Computed values

compound, case, method, remark, result
conversion of the ring species cyclo[C(CCH3)CCHCHCH]* to cyclo[C(CCH2)CCHCHCH]* with release of H* onto Ni/Si-terminated NiSi(111), -, harmonic transition-state theory on RPBE//rev-vdW-DF2, -, log10 kf(200 °C) in s⁻¹ 0.3; log10 kf(300 °C) in s⁻¹ 2.3; log10 kf(400 °C) in s⁻¹ 3.7; base-10 logarithm of the per-site reverse rate constant in s⁻¹ at 300 °C and unit coverages 3.7
gas-phase reaction Sb(tBu)3 → Sb(tBu)2 + tBu, -, a collision-limit estimate on ωB97M-V//PBE0-D3(BJ), not checked against measurements, upper bound on log10(k∞/s⁻¹) at 200 °C -0.3; upper bound on log10(k∞/s⁻¹) at 300 °C 3.4; upper bound on log10(k∞/s⁻¹) at 400 °C 6.0
amorphous HfO2 with 6.7 OH per nm², "reaction OH* + HexSH → C6H13S* + H2O (HexSH = hexanethiol), 1.19 nm² cell, gas at 10 Pa", transition-state theory on ωB97M-V//r2SCAN+rVV10, not checked against measurements; one patch of a glass that a learned potential made, "Ea for desorption of the gaseous product (Arrhenius, 250 °C) 0.79 eV; log10 of the desorption rate constant of the gaseous product in s⁻¹ at 250 °C 8.8"
pristine Ru(0001), "1,2,4-triazole adsorbed, at a gas pressure of 10 Pa, in a 1.01 nm² simulation cell", transition-state theory on optB88-vdW//r2SCAN+rVV10, not checked against measurements, "log10 of the equilibrium fractional coverage by the intact molecule at 250 °C, ignoring reactions -2.7"
substitutional Nb on one Al site 2.8 Å below the Al-terminated RuAl(100) surface, -, BEEF-vdW on rescaled rev-vdW-DF2 geometries, the same calculation in rev-vdW-DF2 missed its lab check on pure metals, E_f(Nb_Al) with respect to solid Nb and Al 0.07 eV; segregation energy ΔE_seg referenced to a like site 5.8 Å beneath the surface (negative values favour this site) 0.21 eV
low-density a-InGaZnO4 model with ρ = 4.75 g·cm⁻³, "Zn atom (bonded to 4 O; 3.33 Å from the defect) at interstitial H (charge -1; as a hydroxyl; nearest metals Ga at 2.4 Å, Zn at 2.6 Å, In at 2.8 Å, Zn at 3.3 Å and Zn at 3.4 Å)", HSE06 on r2SCAN geometries, "such values missed their lab check; a learned potential made the glass; metals trap two of the electrons, and in HSE06 such forms are almost never as stable as charge +1; includes a lasting rearrangement of the glass", ⁶⁷Zn quadrupole coupling constant (C_Q) 17.7 MHz
gas-phase dissociation RuMeF⁺ → RuMe + F⁺, -, ωB97M-V//ωB97X-D3(BJ), not checked against measurements, energy change on dissociation at 0 K 13.56 eV
wurtzite AlN, "boron–vacancy complex (BAl–VN), charge -1, atom: N with 1 B at 1.55 Å and 3 Al at 1.90 to 1.94 Å, 1.5 Å from the defect", r2SCAN ΔSCF, such values missed their lab check, N 1s BE shift vs. pristine crystal 0.01 eV; N 1s initial-state CLS vs. defect-free bulk 0.13 eV; ΔEB(N 1s) due to final-state effects (vs. the pristine host) -0.12 eV